NbCoCuIn (F-43m), Ru incorporated on the Co sublattice (Ru(Co)), 1-in-8 replacement; MACE-MPA-0 (machine-learned potential); ΔE_sub: -0.01 eV
Ag3PSe4 (P-43n); LDA; calculated E_gap (HOMO-LUMO): 0.000 eV
Y2Pt9Sb (P4/mmm), Lu substituting for Y, 1 in 4; TM (remark: doubtful: it includes the strain energy of another functional's geometry); ΔE_sub: -0.23 eV
Cr4Ru8BeSn3 (Pm-3m); PBEsol (remark: not the ground state); polycrystalline transverse sound velocity: 3.142 km/s; Debye temperature derived from elastic moduli: 436.1 K
Ba3NiN2O (P4/mmm), S incorporated on the N sublattice (S(N)), 1-in-8 replacement; r²SCAN+rVV10; M_tot per cell: 7 μB; largest on-site spin moment: 1.081 μB
NiAs-type TiSe (P63/mmc), (11-20) surface, 6.7 Å film; r2SCAN; N(E) within ~0.2 eV of EF: 0.658 states/eV per atom
Ga2SiSe (I-42d), (110) surface, 10.0 Å film; PBEsol; electron affinity χ: 4.33 eV
ordered MoS1.5Te0.5 (P2/m), two-dimensional structure, 3L; PET-OMat-S+D3(BJ) (machine-learned potential); cleaving energy: 0.56 J/m2